Simulation summary

We ran r2SCAN+rVV10//rev-vdW-DF2 on the reaction 4/3 Al(CH3CH(CH2)CH3)3(g) + 1/2 [RhCl(CO)2]2(g) → RhAl(s) + 1/3 AlCl3(g) + 4 CH3C(CH2)CH3(g) + 2 CO(g) + 2 H2(g) (remark: this method missed its lab check, putting depositions too far uphill) and found that its reaction energy from total electronic energies is 1.57 eV, its ΔG_rxn (200 °C, each gas at 1 bar) is -3.59 eV, its ΔG_rxn (300 °C, each gas at 1 bar) is -4.51 eV and its ΔG_rxn (400 °C, each gas at 1 bar) is -5.44 eV.

We ran r2SCAN+rVV10//rev-vdW-DF2 on the reaction MoF5(g) + 17/8 Si2H6(g) → MoSi2(s) + 1/4 SiF4(g) + 2 SiF2(g) + 51/8 H2(g) (remark: this method missed its lab check, putting depositions too far uphill) and found that its reaction energy from total electronic energies is -4.35 eV, its ΔG_rxn (200 °C, each gas at 1 bar) is -7.42 eV, its ΔG_rxn (300 °C, each gas at 1 bar) is -7.99 eV and its ΔG_rxn (400 °C, each gas at 1 bar) is -8.57 eV.